Simulation summary

crystal	space group	system	theory	ionization potential [eV]
HgCdSbBr(001) surface	Pmma	-	r2SCAN+rVV10	5.7
Ba2SiTe4(10-1) surface	P21/m	-	r²SCAN	4.2
ZnGaAlS4(100) surface	I-4	-	r²SCAN	6.5
SrV3O7(001) surface	Pmmn	-	r2SCAN+U	3.2
Li2Cd2O3	R-3m	(0001) surface	r²SCAN	3.9
CuPt-ordered Ga0.5Al0.5As(11-20) surface	-	-	r²SCAN	5.4
Eu2RuH6	Fm-3m	(111) surface	r²SCAN	1.5
ordered Hg0.75Zn0.25S(100) surface	P-43m	-	r²SCAN	5.8